Computed values

Compound & Symmetry & Functional & Remark & Heat of formation [eV per atom] \\
\hline
MgScTi$_{2}$N & P4/mmm & r2SCAN+SOC & - & -0.81 \\
Cu$_{4}$ZnGe$_{2}$ & P4/mmm & r2SCAN & - & 0.09 \\
Al$_{2}$N & R$\bar{3}$m & LDA & doubtful: it includes the strain energy of another functional's geometry & -0.80 \\
Ag$_{4}$Au$_{2}$TaNbSe$_{4}$S$_{4}$ & Pmm2 & PET-MAD-S 1.6 (machine-learned potential) & - & -0.50 \\
Mg2Zn3O5 & Cm & HSE06 & - & -2.00 \\
In$_{5}$Al$_{3}$N$_{8}$ & Cm & PBEsol & - & -0.48 \\
RbCsMgBr$_{4}$ & I4mm & r2SCAN+D3(BJ) & doubtful: it includes the strain energy of another functional's geometry & -2.09 \\
TaZr2Se6 & P-3m1 & HSE06+D3(BJ) & - & -1.29 \\
Cs2SeS2 & Cmc21 & PET-OMat-S (machine-learned potential) & - & -0.84 \\
Ba$_{4}$Au & Pm$\bar{3}$m & r2SCAN & - & -0.34 \\
BeHg$_{2}$Cd$_{2}$S$_{5}$ & Imm2 & HSE06 & - & -0.58 \\
BaTa2O6 & C2/m & r2SCAN+D3(BJ) & doubtful: it includes the strain energy of another functional's geometry & -3.23 \\
NaLaLi2Cl6 & R3 & PET-OMAD-S (machine-learned potential) & - & -1.94 \\
Ca$_{2}$La$_{4}$Pd$_{3}$Pt$_{3}$ & I4/mmm & HSE06 & - & -0.99 \\
IrRh$_{3}$ & P$\bar{6}$m2 & HSE06 & doubtful: it includes the strain energy of another functional's geometry & 0.09 \\
Pd$_{2}$NiSn & Fm$\bar{3}$m & MACE-MPA-0 (machine-learned potential) & - & -0.34 \\
Ca$_{3}$Ag$_{2}$Zn & Cmmm & HSE06 & - & -0.23 \\
Ca2Ir3As & R-3m & optB88-vdW & doubtful: it includes the strain energy of another functional's geometry & -0.60 \\
Sc$_{3}$N$_{2}$S & Immm & optB88-vdW & doubtful: it includes the strain energy of another functional's geometry & -2.05 \\
Cu$_{2}$TiP$_{2}$ & P$\bar{3}$m1 & LDA & - & -0.59 \\
Ga$_{3}$AlPAs$_{3}$ & P3m1 & HSE06 & - & -0.50 \\
Zr3Cu4Ga2 & P-62m & optB88-vdW & - & -0.37 \\
MgYAl$_{4}$ & Immm & SevenNet-l3i5 (machine-learned potential) & - & -0.26 \\
KLiPdCl$_{6}$ & P312 & AM05 & doubtful: it includes the strain energy of another functional's geometry & -1.03 \\